DFT results

DFT-HSE06 gives FeRbF6 (space group R-3m) a computed band gap of 4.02 eV.
r²SCAN+D3(BJ) gives WNb (space group Pm-3m) a computed band gap of 0.00 eV.
rev-vdW-DF2 gives Cu2Au3 (space group Immm) a computed band gap of 0.00 eV.
HISS+SOC predicts that BaCuP (space group I41md) has a computed band gap of 1.21 eV.
HSE12s predicts that Rh3Al2In (space group P4/mmm) has a computed band gap of 0.00 eV.
AM05 gives 10H-ZnS (space group P63mc) (-2.4% biaxial strain in the (0001) plane, other dimensions held) a computed band gap of 2.29 eV. As measured, unstrained ZnS (phase not stated) has a band gap of 3.54 eV (300 K, direct).
DFT-HSE06 gives VZrHfN3 (space group P6_3mc) a computed band gap of 0.00 eV.
DFT-HSE06 predicts that BaScO2F (space group P4/mmm) has a computed band gap of 4.84 eV.
TASK predicts that Sr2CdO3 (space group Immm) has a computed band gap of 1.77 eV.
DFT-PBEsol gives Hf2S (space group P6_3/mmc) (under biaxial strain of +0.75% in the (0001) plane) a computed band gap of 0.00 eV.
SOGGA11-X gives LiInTe2 (space group P-3m1) a computed band gap of 2.27 eV. In experiments on LiInTe2 (tetragonal, I-42d), the band gap is 1.5 eV (direct).
DFT-r2SCAN predicts that TaN (space group P-62m) (under biaxial strain of -1.6% in the (0001) plane) has a computed band gap of 0.00 eV. In the lab, unstrained TaN (ε, hexagonal, P-62m) shows a band gap of 0 eV (a metal, no gap).
PBE0-1/3+SOC predicts that SnPb4Te5 (space group C2/m) (remark: doubtful: differences from other cells or methods may come from unequal k-meshes, smearings or other settings) has a computed band gap of 0.67 eV. When Pb0.8Sn0.2Te (alloy, Fm-3m) is measured, the band gap is 0.21 eV (300 K, p-type, near-surface region, from extrapolation of capacitance curve, electrolyte capacitance-voltage).
DFT-HSE06 gives InAu2Pd (space group I-4m2) a computed band gap of 0.00 eV.
DFT-HSE06 predicts that Sn2ZnBeSb3P (space group P1) has a computed band gap of 0.60 eV.
DFT-HSE06 gives SrCsI3 (space group Cmcm) a computed band gap of 4.86 eV.
HSE12s gives YTaGa (space group P4/nmm) (on the lattice of ScTaGa) a computed band gap of 0.00 eV.
DFT-HSE06 predicts that SnCoCl5F (space group P1) (P = 2 GPa) has a computed band gap of 3.55 eV.
DD-r²SCANH predicts that Al2AsSb (space group I-42d) (under biaxial strain of -1.2% in the (001) plane) has a computed band gap of 1.92 eV.
DFT (LDA) predicts that ZnPtLa (space group P-6m2) has a computed band gap of 0.00 eV.
DFT-PBEsol gives CuTi3 (space group Pm-3n) (lattice fixed to that of Ti3Pd) a computed band gap of 0.00 eV.
PBEsol+SOC gives RbY2AgS4 (space group P-6m2) a computed band gap of 1.97 eV.
DFT (LDA) gives CaLaBiTe (space group R3m) (remark: doubtful: the gap is so narrow that the bands may be crossed or inverted) a computed band gap of 0.07 eV.
DFT-HSE06 gives CrTe2 (space group P6_3/mmc) (remark: not the ground state; doubtful) a computed band gap of 0.86 eV.